Relaxed structures from a DFT study of interstitial H at the coincidence interface of Si-terminated NiSi2(111) with N-terminated TiN(111)

They can include metastable forms and reference structures, such as a clean host or a free molecule. Learned potentials proposed many of the starting structures, and made any amorphous part.

A periodic cell (HN48Ni36Si72Ti36), relaxed in r2SCAN with the first 45 atoms held:
193
Lattice="9.52 3.2978 0 -7.616 6.5957 0 -0.0159 -0.3525 24.9285" pbc="T T T"
Ti 0.306 1.656 19.233
Ti 2.287 3.661 19.218
Ti -0.454 4.377 19.205
Ti -3.348 4.911 19.335
Ti -6.318 5.461 19.349
Ti 3.211 0.944 19.36
Ti -2.504 2.222 19.355
Ti 8.033 2.756 19.421
Ti 5.094 3.204 19.421
Ti 4.212 5.913 19.357
Ti 1.45 6.527 19.365
Ti -1.447 7.036 19.392
N 1.895 2.041 20.399
N -0.888 2.814 20.391
N 1.159 4.834 20.39
N 4.813 1.485 20.456
N 6.697 3.858 20.46
N -1.688 5.34 20.525
N 0.177 7.631 20.457
N 0.099 0.089 20.561
N -3.789 3.319 20.61
N 3.753 4.257 20.557
N -4.71 5.871 20.609
N 3.059 7.093 20.62
Si -4.98 4.329 21.495
Si 1.004 1.163 21.707
Si -1.187 4.036 21.697
Si 2.369 4.491 21.696
Si 6.536 4.207 22.139
Si 0.58 7.601 22.135
Si -3.011 7.752 22.138
Ni -3.132 3.182 22.677
Ni -4.908 6.486 22.681
Ni 2.627 6.594 22.68
Ni 0.74 3.223 22.897
Ni 8.427 3.162 22.915
Ni 4.562 3.312 22.918
Ni -1.251 6.493 22.939
Si -1.142 2.089 23.432
Si 2.664 2.154 23.442
Si 0.696 5.419 23.445
Si 6.453 2.124 23.494
Si -3.08 5.336 23.52
Si 4.481 5.473 23.521
Si 2.723 8.744 23.526
Si -3.091 3.565 0.057
Si -4.93 6.845 0.06
Si 2.662 6.914 0.06
Si 0.755 3.572 0.18
Si 4.531 3.625 0.197
Si 8.419 3.581 0.194
Si -1.179 6.825 0.211
Ni 2.669 2.428 0.911
Ni -1.191 2.49 0.904
Ni 6.46 2.478 0.903
Ni 0.783 5.799 0.905
Ni -3.083 5.732 0.966
Ni 4.539 5.82 0.958
Ni 2.694 9.077 0.96
Si 0.739 1.39 1.669
Si -4.97 4.682 1.745
Si -1.141 4.678 1.666
Si 2.654 4.658 1.653
Si 6.446 4.685 1.673
Si -3.055 7.948 1.69
Si 0.763 7.983 1.673
Si -1.17 2.482 3.236
Si 2.657 2.457 3.244
Si 6.456 2.475 3.249
Si 0.756 5.772 3.232
Si -3.086 5.76 3.276
Si 4.558 5.802 3.264
Si 2.651 9.079 3.266
Ni 0.726 1.393 3.992
Ni -1.147 4.68 3.986
Ni 2.664 4.657 3.962
Ni 6.461 4.678 3.998
Ni -3.059 7.956 4.027
Ni 0.739 7.964 3.996
Ni -4.989 4.693 4.079
Si -3.054 3.576 4.774
Si 0.745 3.577 4.775
Si 4.578 3.581 4.78
Si 8.358 3.58 4.783
Si -1.156 6.848 4.809
Si -5.012 6.909 4.833
Si 2.634 6.851 4.789
Si 2.673 4.662 6.307
Si 0.722 7.929 6.341
Si 0.633 1.44 6.444
Si -1.163 4.612 6.396
Si -5.029 4.718 6.391
Si 6.525 4.72 6.412
Si -3.081 7.977 6.367
Ni 8.335 3.487 7.043
Ni -3.131 3.632 7.019
Ni 0.794 3.633 7.029
Ni 4.586 3.577 7.056
Ni -1.177 6.844 7.11
Ni 2.62 6.825 7.08
Ni -5.033 6.943 7.135
Si -3.115 5.825 7.845
Si 6.437 2.46 7.888
Si 2.665 2.566 7.933
Si 0.705 5.758 7.939
Si 4.542 5.753 7.859
Si 2.608 9.023 7.885
Ni -1.148 2.458 8.324
Si -3.038 3.658 9.275
Si 0.682 3.608 9.351
Si 8.297 3.551 9.381
Si 4.597 3.597 9.492
Si 2.525 6.709 9.488
Si -1.236 6.894 9.514
Si -5.152 7.098 9.531
Ni 6.465 2.448 10.142
Ni 4.625 5.77 10.132
Ni -3.202 5.947 10.097
Ni 0.444 1.528 10.206
Ni 2.672 2.732 10.222
Ni 0.54 5.71 10.222
Ni 2.503 8.909 10.159
Si -4.973 4.67 10.451
Si -1.435 2.638 10.731
Si 4.576 1.549 11.207
Si 0.504 7.801 11.249
Si -1.467 5.01 11.337
Si 6.478 4.291 11.407
Si 2.307 3.773 12.207
Si 0.403 1.593 12.328
Si -6.348 5.415 12.292
Si 4.295 6.022 12.28
H -4.158 6.087 12.372
N 4.763 1.552 13.004
N 0.201 7.669 13.024
N 1.898 2.216 13.148
N 6.685 3.846 13.116
N 3.77 4.448 13.069
N -1.779 5.343 13.052
N -4.83 5.955 13.148
N 3.06 7.123 13.111
N 0.222 -0.002 13.162
N -0.77 2.554 13.245
N 1.158 4.784 13.152
N -3.847 3.182 13.254
Ti -0.175 5.966 14.126
Ti 6.425 2.089 14.165
Ti -2.159 3.723 14.212
Ti 3.636 2.629 14.338
Ti -3.011 6.529 14.262
Ti -1.288 0.981 14.361
Ti 5.467 4.817 14.406
Ti 1.613 8.181 14.403
Ti 1.726 0.548 14.52
Ti 0.685 3.276 14.45
Ti -4.944 4.334 14.507
Ti 2.585 5.471 14.451
N -0.571 4.354 15.535
N -1.474 7.065 15.479
N 3.327 1.018 15.591
N 0.384 1.576 15.626
N -2.477 2.112 15.58
N 7.987 2.668 15.579
N 5.166 3.183 15.577
N 2.329 3.776 15.601
N -3.355 4.871 15.566
N -6.265 5.449 15.631
N 4.201 5.971 15.649
N 1.329 6.555 15.58
Ti 4.843 1.564 16.827
Ti 2.021 2.131 16.835
Ti -0.879 2.658 16.813
Ti -3.731 3.212 16.843
Ti 1.036 4.917 16.807
Ti -1.819 5.42 16.759
Ti -4.634 5.97 16.846
Ti 0.089 7.632 16.816
Ti 0.099 -0.078 16.857
Ti 6.725 3.754 16.856
Ti 3.896 4.345 16.855
Ti 2.952 7.115 16.87
N 0.716 3.236 17.986
N -2.136 3.805 18.038
N 1.665 0.469 18.06
N -1.244 1.035 18.076
N 6.432 2.122 18.139
N 3.612 2.629 18.08
N -4.983 4.334 18.103
N 5.471 4.855 18.109
N 2.642 5.429 18.06
N -0.205 6.021 18.059
N -3.049 6.523 18.09
N 1.651 8.194 18.107

A periodic cell (HN48Ni36Si72Ti36), relaxed in r2SCAN with the first 45 atoms held:
193
Lattice="9.52 3.2978 0 -7.616 6.5957 0 -0.0159 -0.3525 24.9285" pbc="T T T"
Ti 0.306 1.656 19.233
Ti 2.287 3.661 19.218
Ti -0.454 4.377 19.205
Ti -3.348 4.911 19.335
Ti -6.318 5.461 19.349
Ti 3.211 0.944 19.36
Ti -2.504 2.222 19.355
Ti 8.033 2.756 19.421
Ti 5.094 3.204 19.421
Ti 4.212 5.913 19.357
Ti 1.45 6.527 19.365
Ti -1.447 7.036 19.392
N 1.895 2.041 20.399
N -0.888 2.814 20.391
N 1.159 4.834 20.39
N 4.813 1.485 20.456
N 6.697 3.858 20.46
N -1.688 5.34 20.525
N 0.177 7.631 20.457
N 0.099 0.089 20.561
N -3.789 3.319 20.61
N 3.753 4.257 20.557
N -4.71 5.871 20.609
N 3.059 7.093 20.62
Si -4.98 4.329 21.495
Si 1.004 1.163 21.707
Si -1.187 4.036 21.697
Si 2.369 4.491 21.696
Si 6.536 4.207 22.139
Si 0.58 7.601 22.135
Si -3.011 7.752 22.138
Ni -3.132 3.182 22.677
Ni -4.908 6.486 22.681
Ni 2.627 6.594 22.68
Ni 0.74 3.223 22.897
Ni 8.427 3.162 22.915
Ni 4.562 3.312 22.918
Ni -1.251 6.493 22.939
Si -1.142 2.089 23.432
Si 2.664 2.154 23.442
Si 0.696 5.419 23.445
Si 6.453 2.124 23.494
Si -3.08 5.336 23.52
Si 4.481 5.473 23.521
Si 2.723 8.744 23.526
Si -3.088 3.569 0.056
Si -4.928 6.851 0.059
Si 2.665 6.919 0.06
Si 0.758 3.578 0.179
Si 4.534 3.629 0.197
Si 8.422 3.586 0.193
Si -1.176 6.83 0.21
Ni 2.67 2.436 0.909
Ni -1.187 2.496 0.901
Ni 6.463 2.483 0.902
Ni 0.786 5.805 0.905
Ni -3.079 5.737 0.964
Ni 4.542 5.825 0.957
Ni 2.699 9.084 0.957
Si 0.742 1.396 1.668
Si -4.966 4.688 1.743
Si -1.137 4.683 1.663
Si 2.657 4.665 1.653
Si 6.45 4.691 1.67
Si -3.054 7.955 1.684
Si 0.769 7.99 1.671
Si -1.164 2.491 3.233
Si 2.659 2.471 3.242
Si 6.462 2.485 3.246
Si 0.762 5.784 3.231
Si -3.08 5.771 3.272
Si 4.564 5.811 3.263
Si 2.659 9.09 3.263
Ni 0.73 1.404 3.991
Ni -1.141 4.689 3.982
Ni 2.668 4.67 3.965
Ni 6.468 4.687 3.993
Ni -3.058 7.969 4.017
Ni 0.749 7.977 3.992
Ni -4.981 4.703 4.075
Si -3.047 3.585 4.77
Si 0.751 3.588 4.775
Si 4.585 3.594 4.774
Si 8.364 3.591 4.784
Si -5.006 6.919 4.828
Si -1.15 6.862 4.789
Si 2.642 6.865 4.79
Si 2.683 4.681 6.311
Si 0.734 7.946 6.335
Si 0.639 1.455 6.444
Si -1.153 4.625 6.39
Si -5.019 4.731 6.387
Si 6.537 4.734 6.408
Si -3.08 7.996 6.355
Ni 8.345 3.5 7.046
Ni -3.119 3.643 7.013
Ni 0.805 3.649 7.03
Ni 4.598 3.596 7.047
Ni 2.633 6.845 7.085
Ni -1.174 6.865 7.076
Ni -5.028 6.954 7.128
Si -3.104 5.84 7.824
Si 6.444 2.476 7.883
Si 2.678 2.577 7.921
Si 0.711 5.784 7.916
Si 4.552 5.771 7.862
Si 2.616 9.039 7.898
Ni -1.132 2.474 8.322
Si -3.03 3.673 9.267
Si 0.71 3.637 9.36
Si 8.312 3.571 9.383
Si 4.611 3.623 9.48
Si 2.525 6.742 9.507
Si -1.244 6.932 9.47
Si -5.146 7.091 9.524
Ni 6.47 2.469 10.139
Ni 4.632 5.8 10.134
Ni -3.184 5.961 10.066
Ni 0.458 1.556 10.204
Ni 2.709 2.712 10.2
Ni 0.514 5.751 10.181
Ni 2.519 8.935 10.181
Si -4.945 4.705 10.483
Si -1.429 2.649 10.727
Si 4.578 1.525 11.202
Si 0.499 7.808 11.248
Si -1.488 5.03 11.317
Si 6.495 4.297 11.413
Si 2.425 3.661 12.188
Si 0.415 1.586 12.327
H 0.759 5.289 12.271
Si -6.224 5.447 12.335
Si 4.309 6.016 12.283
N 4.768 1.563 12.995
N 1.214 4.753 13.042
N -1.747 5.338 13.048
N 0.197 7.653 13.026
N 0.239 -0.011 13.15
N 6.703 3.841 13.119
N 3.803 4.43 13.086
N 3.075 7.122 13.103
N 1.911 2.196 13.169
N -0.758 2.553 13.24
N -3.839 3.172 13.264
N -4.801 5.951 13.255
Ti -3.097 6.495 14.124
Ti 6.426 2.083 14.163
Ti -2.156 3.721 14.207
Ti -0.243 6.01 14.264
Ti -1.266 0.981 14.372
Ti 3.639 2.626 14.369
Ti 5.485 4.801 14.4
Ti 1.608 8.174 14.379
Ti 1.736 0.519 14.523
Ti 0.679 3.263 14.452
Ti -4.944 4.343 14.51
Ti 2.61 5.484 14.454
N -0.574 4.349 15.543
N -1.494 7.064 15.476
N 3.33 1.009 15.589
N 0.382 1.581 15.624
N -2.473 2.111 15.581
N 7.988 2.663 15.577
N 5.171 3.181 15.582
N 2.325 3.78 15.587
N -3.356 4.871 15.559
N 1.335 6.556 15.586
N -6.275 5.441 15.651
N 4.202 5.965 15.654
Ti 4.861 1.547 16.818
Ti 2.011 2.138 16.835
Ti -0.884 2.67 16.81
Ti -3.741 3.2 16.849
Ti 1.039 4.91 16.805
Ti -1.823 5.42 16.754
Ti 0.115 7.639 16.83
Ti 0.092 -0.07 16.863
Ti 6.721 3.753 16.857
Ti 3.889 4.335 16.851
Ti -4.629 5.971 16.851
Ti 2.937 7.108 16.874
N 0.714 3.238 17.99
N -2.144 3.806 18.038
N 1.664 0.472 18.061
N -1.246 1.04 18.075
N 6.436 2.12 18.14
N 3.614 2.619 18.075
N -4.987 4.33 18.102
N 5.468 4.85 18.112
N 2.641 5.425 18.061
N -0.204 6.021 18.055
N -3.048 6.52 18.094
N 1.656 8.199 18.114

A periodic cell (HN48Ni36Si72Ti36), relaxed in r2SCAN with the first 45 atoms held:
193
Lattice="9.52 3.2978 0 -7.616 6.5957 0 -0.0159 -0.3525 24.9285" pbc="T T T"
Ti 0.306 1.656 19.233
Ti 2.287 3.661 19.218
Ti -0.454 4.377 19.205
Ti -3.348 4.911 19.335
Ti -6.318 5.461 19.349
Ti 3.211 0.944 19.36
Ti -2.504 2.222 19.355
Ti 8.033 2.756 19.421
Ti 5.094 3.204 19.421
Ti 4.212 5.913 19.357
Ti 1.45 6.527 19.365
Ti -1.447 7.036 19.392
N 1.895 2.041 20.399
N -0.888 2.814 20.391
N 1.159 4.834 20.39
N 4.813 1.485 20.456
N 6.697 3.858 20.46
N -1.688 5.34 20.525
N 0.177 7.631 20.457
N 0.099 0.089 20.561
N -3.789 3.319 20.61
N 3.753 4.257 20.557
N -4.71 5.871 20.609
N 3.059 7.093 20.62
Si -4.98 4.329 21.495
Si 1.004 1.163 21.707
Si -1.187 4.036 21.697
Si 2.369 4.491 21.696
Si 6.536 4.207 22.139
Si 0.58 7.601 22.135
Si -3.011 7.752 22.138
Ni -3.132 3.182 22.677
Ni -4.908 6.486 22.681
Ni 2.627 6.594 22.68
Ni 0.74 3.223 22.897
Ni 8.427 3.162 22.915
Ni 4.562 3.312 22.918
Ni -1.251 6.493 22.939
Si -1.142 2.089 23.432
Si 2.664 2.154 23.442
Si 0.696 5.419 23.445
Si 6.453 2.124 23.494
Si -3.08 5.336 23.52
Si 4.481 5.473 23.521
Si 2.723 8.744 23.526
Si -3.084 3.567 0.058
Si -4.926 6.848 0.061
Si 2.668 6.917 0.061
Si 0.762 3.575 0.181
Si 4.537 3.628 0.198
Si 8.424 3.585 0.194
Si -1.173 6.83 0.211
Ni 2.675 2.432 0.914
Ni -1.184 2.494 0.905
Ni 6.466 2.483 0.905
Ni 0.79 5.804 0.904
Ni -3.076 5.736 0.965
Ni 4.547 5.823 0.959
Ni 2.699 9.081 0.961
Si 0.746 1.393 1.672
Si -4.963 4.686 1.744
Si -1.133 4.682 1.665
Si 2.661 4.663 1.654
Si 6.454 4.689 1.677
Si -3.047 7.952 1.691
Si 0.769 7.987 1.677
Si -1.158 2.487 3.239
Si 2.668 2.463 3.247
Si 0.767 5.779 3.232
Si 6.466 2.482 3.252
Si -3.075 5.768 3.275
Si 4.57 5.807 3.266
Si 2.659 9.084 3.268
Ni 0.738 1.398 3.998
Ni -1.135 4.688 3.983
Ni 2.676 4.664 3.964
Ni 6.474 4.685 4.005
Ni -3.047 7.963 4.029
Ni 0.747 7.969 4.003
Ni -4.978 4.701 4.076
Si -3.041 3.587 4.772
Si 0.757 3.584 4.776
Si 4.59 3.588 4.784
Si 8.37 3.585 4.792
Si -4.997 6.914 4.836
Si -1.146 6.852 4.818
Si 2.646 6.859 4.79
Si 2.689 4.675 6.31
Si 0.731 7.936 6.347
Si 0.647 1.447 6.449
Si -1.146 4.62 6.393
Si -5.016 4.728 6.387
Si 6.544 4.728 6.421
Si -3.065 7.989 6.37
Ni -3.117 3.645 7.012
Ni 0.811 3.643 7.03
Ni 8.352 3.489 7.056
Ni 4.6 3.589 7.062
Ni -1.169 6.849 7.125
Ni 2.634 6.839 7.083
Ni -5.014 6.95 7.138
Si 6.448 2.471 7.896
Si 2.68 2.579 7.936
Si -3.104 5.832 7.862
Si 0.723 5.769 7.939
Si 4.554 5.763 7.86
Si 2.628 9.032 7.893
Ni -1.131 2.465 8.323
Si -3.021 3.632 9.251
Si 8.333 3.539 9.395
Si 0.705 3.621 9.355
Si 4.609 3.624 9.507
Si 2.531 6.725 9.494
Si -1.207 6.915 9.527
Si -5.126 7.105 9.516
Ni 6.482 2.466 10.145
Ni 4.644 5.803 10.136
Ni -3.142 5.953 10.137
Ni 0.455 1.547 10.204
Ni 2.69 2.724 10.226
Ni 0.571 5.724 10.217
Ni 2.576 8.934 10.178
Si -4.942 4.688 10.448
Si -1.426 2.642 10.735
Si 4.582 1.577 11.205
Si 0.531 7.819 11.246
Si -1.367 4.998 11.339
Si 6.502 4.292 11.422
H -3.78 5.37 11.438
Si 2.31 3.773 12.209
Si 0.414 1.593 12.33
Si -6.236 5.455 12.343
Si 4.296 6.02 12.284
N 4.769 1.564 12.991
N -1.755 5.334 13.036
N 0.206 7.673 13.018
N 6.694 3.844 13.127
N 3.772 4.449 13.07
N 3.075 7.133 13.104
N 0.235 -0.003 13.151
N 1.903 2.218 13.152
N -0.765 2.551 13.245
N 1.162 4.785 13.155
N -3.845 3.174 13.262
N -4.812 5.961 13.267
Ti -0.179 5.968 14.136
Ti -3.084 6.499 14.139
Ti 6.427 2.079 14.17
Ti -2.157 3.714 14.213
Ti 3.631 2.632 14.344
Ti -1.274 0.984 14.371
Ti 5.473 4.811 14.407
Ti 1.615 8.18 14.39
Ti 1.73 0.526 14.531
Ti 0.687 3.279 14.451
Ti -4.941 4.349 14.509
Ti 2.592 5.472 14.456
N -0.572 4.355 15.533
N -1.487 7.06 15.456
N 3.33 1.014 15.584
N 0.379 1.576 15.632
N -2.477 2.112 15.583
N 7.986 2.663 15.577
N 5.165 3.179 15.575
N 2.33 3.776 15.603
N -3.354 4.873 15.559
N 1.329 6.556 15.578
N -6.275 5.443 15.655
N 4.199 5.966 15.655
Ti -1.82 5.43 16.743
Ti 4.847 1.558 16.819
Ti 2.012 2.131 16.84
Ti -0.883 2.664 16.816
Ti -3.737 3.206 16.849
Ti 1.035 4.915 16.805
Ti -4.63 5.971 16.849
Ti 0.103 7.635 16.821
Ti 0.085 -0.076 16.869
Ti 6.722 3.753 16.851
Ti 3.897 4.335 16.86
Ti 2.944 7.106 16.88
N 0.713 3.238 17.989
N -2.14 3.81 18.036
N 1.662 0.47 18.062
N -1.248 1.038 18.078
N 6.433 2.12 18.136
N 3.612 2.621 18.078
N -4.984 4.332 18.105
N 5.47 4.853 18.112
N 2.642 5.425 18.062
N -0.206 6.021 18.056
N -3.048 6.522 18.09
N 1.653 8.194 18.112

A periodic cell (HN48Ni36Si72Ti36), relaxed in r2SCAN with the first 45 atoms held:
193
Lattice="9.52 3.2978 0 -7.616 6.5957 0 -0.0159 -0.3525 24.9285" pbc="T T T"
Ti 0.306 1.656 19.233
Ti 2.287 3.661 19.218
Ti -0.454 4.377 19.205
Ti -3.348 4.911 19.335
Ti -6.318 5.461 19.349
Ti 3.211 0.944 19.36
Ti -2.504 2.222 19.355
Ti 8.033 2.756 19.421
Ti 5.094 3.204 19.421
Ti 4.212 5.913 19.357
Ti 1.45 6.527 19.365
Ti -1.447 7.036 19.392
N 1.895 2.041 20.399
N -0.888 2.814 20.391
N 1.159 4.834 20.39
N 4.813 1.485 20.456
N 6.697 3.858 20.46
N -1.688 5.34 20.525
N 0.177 7.631 20.457
N 0.099 0.089 20.561
N -3.789 3.319 20.61
N 3.753 4.257 20.557
N -4.71 5.871 20.609
N 3.059 7.093 20.62
Si -4.98 4.329 21.495
Si 1.004 1.163 21.707
Si -1.187 4.036 21.697
Si 2.369 4.491 21.696
Si 6.536 4.207 22.139
Si 0.58 7.601 22.135
Si -3.011 7.752 22.138
Ni -3.132 3.182 22.677
Ni -4.908 6.486 22.681
Ni 2.627 6.594 22.68
Ni 0.74 3.223 22.897
Ni 8.427 3.162 22.915
Ni 4.562 3.312 22.918
Ni -1.251 6.493 22.939
Si -1.142 2.089 23.432
Si 2.664 2.154 23.442
Si 0.696 5.419 23.445
Si 6.453 2.124 23.494
Si -3.08 5.336 23.52
Si 4.481 5.473 23.521
Si 2.723 8.744 23.526
Si -3.09 3.566 0.057
Si -4.929 6.847 0.06
Si 2.663 6.916 0.06
Si 0.757 3.574 0.18
Si 4.532 3.627 0.197
Si 8.419 3.583 0.194
Si -1.178 6.827 0.21
Ni 2.67 2.431 0.912
Ni -1.19 2.492 0.904
Ni 6.461 2.48 0.903
Ni 0.785 5.802 0.905
Ni -3.081 5.734 0.965
Ni 4.54 5.822 0.958
Ni 2.696 9.08 0.959
Si 0.741 1.392 1.67
Si -4.969 4.685 1.745
Si -1.139 4.68 1.665
Si 2.655 4.661 1.654
Si 6.447 4.687 1.672
Si -3.054 7.95 1.69
Si 0.765 7.986 1.673
Si -1.168 2.484 3.236
Si 2.659 2.462 3.246
Si 6.458 2.478 3.249
Si 0.758 5.777 3.232
Si -3.084 5.764 3.275
Si 4.56 5.805 3.265
Si 2.653 9.083 3.265
Ni 0.728 1.397 3.994
Ni -1.145 4.684 3.984
Ni 2.665 4.661 3.965
Ni 6.462 4.68 3.996
Ni -3.057 7.96 4.029
Ni 0.742 7.969 3.995
Ni -4.987 4.698 4.078
Si -3.051 3.579 4.769
Si 0.747 3.581 4.776
Si 4.58 3.586 4.781
Si 8.36 3.585 4.784
Si -5.009 6.912 4.836
Si -1.152 6.852 4.806
Si 2.636 6.857 4.79
Si 2.675 4.671 6.311
Si 0.727 7.938 6.34
Si 0.639 1.444 6.445
Si -1.16 4.617 6.393
Si -5.025 4.725 6.39
Si 6.528 4.723 6.411
Si -3.076 7.984 6.369
Ni 8.339 3.493 7.045
Ni -3.127 3.635 7.011
Ni 0.796 3.639 7.03
Ni 4.587 3.585 7.057
Ni -1.169 6.849 7.104
Ni 2.624 6.836 7.081
Ni -5.027 6.947 7.139
Si -3.107 5.826 7.834
Si 6.438 2.466 7.884
Si 2.669 2.571 7.934
Si 0.714 5.766 7.938
Si 4.545 5.761 7.857
Si 2.613 9.032 7.894
Ni -1.144 2.464 8.321
Si -3.042 3.662 9.265
Si 0.692 3.614 9.351
Si 8.305 3.551 9.383
Si 4.599 3.609 9.502
Si 2.527 6.741 9.492
Si -1.221 6.896 9.507
Si -5.133 7.097 9.546
Ni 6.463 2.443 10.133
Ni 4.611 5.795 10.125
Ni -3.175 5.94 10.078
Ni 0.454 1.532 10.208
Ni 2.675 2.73 10.222
Ni 0.558 5.714 10.22
Ni 2.513 8.928 10.175
Si -4.96 4.704 10.467
Si -1.427 2.632 10.7
Si 4.557 1.527 11.201
Si 0.511 7.808 11.241
Si -1.428 5.015 11.328
Si 6.495 4.264 11.397
Si 2.289 3.759 12.207
Si 0.396 1.594 12.333
Si -6.233 5.459 12.328
Si 4.178 5.994 12.251
H -3.244 3.48 12.424
N 4.762 1.561 12.99
N -1.781 5.314 13.044
N 0.194 7.669 13.012
N 1.894 2.212 13.15
N 6.689 3.855 13.112
N 3.755 4.442 13.069
N 3.052 7.138 13.108
N 0.232 -0.005 13.152
N -3.877 3.182 13.171
N 1.156 4.784 13.158
N -4.805 5.954 13.247
N -0.77 2.558 13.261
Ti -0.182 5.97 14.129
Ti -3.084 6.49 14.122
Ti 6.414 2.084 14.173
Ti 3.621 2.627 14.341
Ti -2.07 3.742 14.344
Ti -1.275 0.984 14.37
Ti 0.694 3.275 14.45
Ti 5.473 4.791 14.402
Ti 1.6 8.178 14.376
Ti 1.73 0.523 14.527
Ti -4.959 4.374 14.516
Ti 2.587 5.47 14.467
N -1.489 7.059 15.455
N 3.329 1.014 15.582
N 0.381 1.573 15.634
N -2.482 2.107 15.587
N 7.984 2.663 15.575
N 5.169 3.179 15.568
N 2.333 3.775 15.605
N -0.562 4.361 15.552
N -3.362 4.882 15.571
N -6.276 5.444 15.649
N 4.212 5.97 15.629
N 1.325 6.559 15.577
Ti 4.846 1.566 16.811
Ti 2.013 2.134 16.842
Ti -0.882 2.655 16.823
Ti 3.905 4.343 16.848
Ti 1.019 4.908 16.798
Ti -1.828 5.439 16.754
Ti -4.625 5.974 16.85
Ti 0.108 7.636 16.824
Ti 0.091 -0.084 16.863
Ti -3.744 3.204 16.85
Ti 6.727 3.757 16.851
Ti 2.954 7.102 16.87
N 0.714 3.237 17.993
N -2.139 3.81 18.036
N 1.664 0.47 18.06
N -1.244 1.033 18.08
N 6.435 2.122 18.133
N 3.611 2.624 18.077
N -4.983 4.331 18.104
N 5.47 4.853 18.112
N 2.638 5.423 18.057
N -0.206 6.023 18.059
N -3.048 6.528 18.093
N 1.655 8.192 18.111
